Computed values

harmonic transition-state theory on RPBE//rev-vdW-DF2 run on I abstraction by adsorbed Al(N(CH3)2)2 from CuI* on Al/Cu-terminated η2-CuAl(001) (lattice axes ordered b < c < a), forming Al(N(CH3)2)2I* and Cu* finished: common logarithm of the rate constant of the forward reaction in s⁻¹ per site, at 200 °C and unit coverages = 3.3, common logarithm of the rate constant of the forward reaction in s⁻¹ per site, at 300 °C and unit coverages = 4.9, common logarithm of the rate constant of the forward reaction in s⁻¹ per site, at 400 °C and unit coverages = 6.0, base-10 logarithm of the per-site reverse rate constant in s⁻¹ at 300 °C and unit coverages = 8.5
rev-vdW-DF2 run on Al(111) with no preadsorbed species, band of the symmetric Al-Si stretch of Si bonded to three Al and two C (mixed with the motion of the slab's own bonds; one mode per cell) at the reacting site after the step SiMe3* → SiMe2* + Me* (earlier: SiMe3(NMe2) dissociates at its bond to NMe2), 1.1 nm² cell (remark: the product may have lower forms) finished: average length of the stretching bonds = 2.678 Å
HSE06 + a hydrogenic model with r2SCAN's band mass run on BiSbTe3 (P2/m, monoclinic), Sb-site Pb (PbSb), an ordered alloy (remark: an unsure finite-size correction; spin-orbit coupling matters here, and is left out; this method missed its lab check) finished: transition level ε(0/-1) measured from the VBM = 0.00 eV, transition level ε(0/-1) measured down from the CBM = 0.63 eV
TASK on r2SCAN geometries run on Zn-site-doped ZnTe (F-43m) with 2.8×10²⁰ Al atoms per cm³ (1.56% of that sublattice), periodic array of neutral dopants, at the undoped r2SCAN+rVV10 lattice, no spin-orbit coupling (remark: the same calculation in HSE06 missed its lab check) finished: shift of the absorption onset to higher energy on filling the rigid bands of the undoped host with as many electrons = 0.432 eV, optical mass for the same number of electrons added to the frozen bands of the undoped host = 0.251 m_e, unscreened plasmon energy of the undoped host at matched electron density in the rigid-band approximation (RBA) = 1.24 eV
GGA-PBEsol run on α-cristobalite SiO2(101) with 4.9 single silanols per nm², band of the O-H stretch of OH bonded to Al (one mode per cell) at the reacting site after the step Al-O-H* + HfCl4 → Al-O-HfCl3* + HCl (earlier: AlMe3 monomer binds at O-H and loses Me as CH4, then H2O replaces the grafted group's Me with OH, releasing CH4 (twice)), 1.6 nm² cell (remark: not checked against measurements; the product may have lower forms) finished: IR intensity per cell with the field normal to the surface = 32 km/mol
B3LYP-D4/C-PCM run on first saddle point along the path for aqueous-phase Si–N cleavage by OH⁻ in a Si(NH2)2F–NHSiH3 cluster representing silicon nitride, 6 further explicit waters, etchant at 1 mol/L, associative path; at this point: Si-O forms and H transfer finished: Si–N distance to the leaving group = 1.720 Å, unsigned wavenumber of the imaginary mode = 105 cm-1, length of the forming Si–O bond = 2.647 Å, angle θ between the incipient bond and the bond to the leaving group (LG) = 78 degrees
RPBE//rev-vdW-DF2 run on HCOOH* → COOH* + H* step on ruthenium(10-15) carrying 2.4 preadsorbed N,N'-dimethylacetamidinate (Me-amd) ligands per nm², 1.69 nm² cell, Me-amd: N,N'-dimethylacetamidinate (remark: not checked against measurements) finished: surface reaction energy ΔE, each adsorbate in its own cell = -0.69 eV
HSE run on a-Al2O3/a-InGa3Zn2O8 stack, O atom (bonded to 1 Ga at 1.82 Å, 1 Zn at 1.98 Å and 1 In at 2.08 Å; 1.6 Å from the defect's centre; 3.0 Å into the amorphous InGa3Zn2O8 from the interface) at interstitial H (charge +1; 1.6 Å into the amorphous InGa3Zn2O8 from the interface) in a stack (remark: one small model of the interface) finished: oxygen partial atomic charge (IAO scheme, ground state) = -0.92 e